Computed values

Compound & System & Functional & Remark & Result \\
\hline
Si(CH$_3$)$_2$(CHCH$_2$)* fragmentation step giving Si(CH$_3$)(CHCH$_2$)* + CH$_3$* on a θ-CuAl$_2$(001) slab terminated by Al & - & harmonic transition-state theory on rev-vdW-DF2 & this method missed its lab check on barriers & log10 of the forward rate constant in s⁻¹ at 200 °C 2.3; log10 of the forward rate constant in s⁻¹ at 300 °C 4.2; log10 of the forward rate constant in s⁻¹ at 400 °C 5.5; log10 of the reverse rate constant in s⁻¹ at 300 °C, per site at unit coverages 3.1 \\
amorphous In-Ga-Zn-O (In:Ga:Zn = 3:1:1) & O atom (bonded to 4 In; 2.75 Å from the defect) at interstitial H (charge -1; as H on metal; nearest metals In at 2.0 Å, In at 2.0 Å, In at 2.8 Å, In at 2.9 Å and In at 3.0 Å) & LAK on r2SCAN geometries & such values missed their lab check; a learned potential made the glass; usually not the lowest form at this charge; includes a lasting rearrangement of the glass & ¹⁷O NMR quadrupolar coupling parameter C_Q 1.92 MHz \\
otherwise bare Si(001)-(2×1) & reaction AsH* → As* + H* (decomposition of an adsorbed fragment; the group's H moves to a surface Si atom that is two bonds from its site) bridging the two atoms of one dimer (Si and Si), 2.36 nm² surface cell & r2SCAN+rVV10 & this method missed its lab check on barriers; a spin crossing wasn't calculated; the path was followed in a higher electronic state & E$_a$ 0.75 eV \\
gaseous Ni(CO)3(PMe3) & name: tricarbonyl(trimethylphosphine)nickel & PBE0-D3(BJ)//ωB97X-D3(BJ) & not checked against measurements; the double hybrid and the other functionals disagree & first vertical ionization energy 7.43 eV; first adiabatic ionization energy 6.98 eV \\